{"formula": "YCo4Sn2Ge4", "sg": "I-42m, #121", "xc": "rev-vdW-DF2", "density of states within about 0.4 eV of the Fermi level [states/eV per atom]": 0.509}
{"formula": "Mn2SCl2", "sg": "C2/m, #12", "case": "neutral missing manganese atom (VMn), cell size N_atoms = 30", "xc": "optB88-vdW", "net spin moment of the cell [μB]": 3.001, "largest spin moment on one atom [μB]": 4.276}
{"formula": "Hf3Ti7Ga3Sb3", "sg": "P-62m", "case": "neutral Sb-on-Hf antisite, 32-atom cell", "xc": "r²SCAN", "density of states within about 0.4 eV of the Fermi level [states/eV per atom]": 0.755}
{"formula": "H4MnO2Br2", "sg": "C2/m, #12", "case": "neutral missing hydrogen atom (VH), cell size N_atoms = 36", "xc": "PBEsol", "remark": "not the ground state", "net spin moment of the cell [μB]": 19, "largest spin moment on one atom [μB]": 4.207}
{"formula": "KHg2AlS4", "sg": "I222, #23", "case": "neutral missing potassium atom (VK), 32-atom cell, chemical potentials of the pure elements", "xc": "PBEsol", "defect formation energy [eV]": 4.08}
{"formula": "CrIr3", "sg": "P63/mmc, #194", "case": "(0001)-oriented surface, 6.4 Å thick film", "xc": "vdW-DF-C09", "remark": "doubtful", "work function [eV]": 5.22}
{"formula": "RbMnI3", "sg": "P-1, #2", "case": "substitutional bromine on the iodine site (BrI) (4-fold site), substituted fraction x = 1/18", "xc": "r2SCAN+rVV10", "net spin moment of the cell [μB]": 0.000, "largest spin moment on one atom [μB]": 4.483}
{"formula": "SrNiSnPb2", "sg": "I4mm, #107", "xc": "PBEsol", "volume [Å³/atom]": 25.8}
{"formula": "La6CSb2", "sg": "Fm-3m, #225", "xc": "MACE-MPA-0 (machine-learned potential)", "remark": "without LO-TO splitting", "top optical phonon [cm-1]": 238}
{"formula": "Ir5Al", "sg": "Cmmm, #65", "case": "substitutional platinum on the iridium site (PtIr) (site 1 of 3), substituted fraction x = 1/30", "xc": "PBEsol", "density of states within about 0.4 eV of the Fermi level [states/eV per atom]": 0.854}
{"formula": "W2Mo", "case": "(101)-oriented slab, ~12 Å slab cut parallel to the {310} planes of the cubic parent structure", "xc": "PBEsol", "work function [eV]": 4.18}
{"formula": "Y3Pt2AgIn3", "sg": "P-62m, #189", "case": "(10-10)-oriented surface, 6.7 Å thick film", "xc": "MACE-MPA-0 (machine-learned potential)", "surface energy [J/m2]": 1.15}
{"formula": "Ba5TaN4F2", "sg": "Amm2", "case": "neutral Ba vacancy (4-fold site), 36-atom cell", "xc": "HISS", "density of states within about 0.4 eV of the Fermi level [states/eV per atom]": 0.116}
{"formula": "HfS", "sg": "I41md", "case": "(110) surface, 11.9 Å film", "xc": "SevenNet-0 (machine-learned potential)", "surface energy [J/m2]": 0.89}
{"formula": "Cs2SnBr4I2", "sg": "I4/mmm", "case": "(100) surface, 7.9 Å film", "xc": "AM05", "remark": "doubtful: it includes the strain energy of another functional's geometry", "surface energy [J/m2]": 0.06}
{"formula": "Nb14WFe", "sg": "P4/mmm", "case": "neutral Nb vacancy (site 2 of 5), 32-atom cell", "xc": "HSE06", "density of states within about 0.4 eV of the Fermi level [states/eV per atom]": 0.830}
{"formula": "Nb8V2Mo", "sg": "C2/m", "case": "(100) surface, 22.6 Å film", "xc": "PBEsol", "density of states within about 0.2 eV of the Fermi level [states/eV per atom]": 1.362}
{"formula": "Cd6S5Se", "sg": "Pmmm", "case": "I substituting for S (site 3 of 3), 1 in 20", "xc": "MACE-MPA-0 (machine-learned potential)", "substitution energy [eV]": 0.20}
{"formula": "YZrP2", "sg": "R-3m", "xc": "PBEsol", "density of states within about 0.4 eV of the Fermi level [states/eV per atom]": 0.357}
{"formula": "K2PtSb2", "sg": "Cmcm, #63", "case": "(100)-oriented surface, 6.9 Å thick film", "xc": "HSE06", "remark": "doubtful: the cells may differ in a second way, such as a distortion that only some of them made, so their differences needn't come from the stated change", "calculated smallest direct gap [eV]": 1.561}
{"formula": "Ca2Pt4ZnSn3", "sg": "C222, #21", "xc": "PBEsol", "density of states within about 0.4 eV of the Fermi level [states/eV per atom]": 0.505}
{"formula": "filled skutterudite ThPt4Ge12", "case": "neutral thorium self-interstitial (Th_i), 34-atom cell, chemical potentials of the pure elements", "xc": "PBEsol", "defect formation energy [eV]": 0.18}
{"formula": "Cd5SSeTe3", "sg": "R3m, #160", "xc": "Stillinger-Weber (force field)", "remark": "without LO-TO splitting", "top optical phonon [cm-1]": 338}
{"formula": "CaSc2Zn9", "sg": "C2/m, #12", "case": "(100)-oriented surface, 12.8 Å thick film", "xc": "BLYP", "density of states within about 0.2 eV of the Fermi level [states/eV per atom]": 0.629}
{"formula": "CaHfGeO5", "sg": "C2/c", "xc": "PBEsol", "calculated widest gap near the Fermi level [eV]": 3.728, "calculated gap between filled and empty levels [eV]": 3.728}
{"formula": "PdNi3GeSi", "sg": "P3m1, #156", "case": "(11-20)-oriented surface, 5.9 Å thick film", "xc": "r²SCAN", "density of states within about 0.2 eV of the Fermi level [states/eV per atom]": 0.649}
{"formula": "Ti5Ir6Zn", "sg": "Immm", "case": "(001) surface, 18.5 Å film", "xc": "HSE12s", "calculated band gap [eV]": 0.00}
{"formula": "Fe2Pd6Cu", "sg": "Fmmm, #69", "case": "(010)-oriented surface, 10.9 Å thick film", "xc": "HSE06", "work function [eV]": 4.66}
{"formula": "CsRb3Sr4Sb4", "sg": "I4mm, #107", "xc": "r²SCAN", "hole mass (harmonic mean over directions) [m_e]": 0.949, "shear modulus (Hill average) [GPa]": 7.11, "Young's modulus (Hill average) [GPa]": 18.64, "energy of mixing from RbSrSb and CsSrSb in the P4/nmm structure [meV/atom]": 1.365, "Poisson's ratio (Hill average)": 0.310, "longitudinal speed of sound in a polycrystal [km/s]": 2.665}
{"formula": "La2CoPtO6", "sg": "P21/c, #14", "case": "(010)-oriented surface, 5.8 Å thick film", "xc": "HISS", "electron affinity [eV]": 4.26}
{"formula": "Ba2GeSe4", "sg": "P21/m, #11", "case": "substitutional sulfur on the selenium site (SSe) (site 2 of 3), substituted fraction x = 1/16", "xc": "B1WC", "calculated widest gap near the Fermi level [eV]": 2.514, "calculated gap between filled and empty levels [eV]": 2.514}
{"formula": "Ba4Sr2N3H3", "sg": "C2/m, #12", "xc": "PBEsol", "longitudinal speed of sound in a polycrystal [km/s]": 3.591, "transverse speed of sound in a polycrystal [km/s]": 2.076, "elastic Debye temperature [K]": 249.4}